r2SCAN with HSE06 band edges gives a Br dopant on a S site (Br(S)) in bismuth gallium sulfide (BiGa2S4) (P4/nnc) (in the growth limit that most favours this defect) (remark: further charges may be stable) a formation energy with the Fermi level at midgap of 0.60 eV.